AlIn2Ga3As6 in P31m by DFT-PBEsol → volume 24.5 A^3/atom
ordered Mg$_{0.2}$Cd$_{0.8}$O in No. 8, 5 GPa by DFT (LDA) (remark: doubtful: the gap is so narrow that the bands may be crossed or inverted) → calculated E$_g$^dir 0.087 eV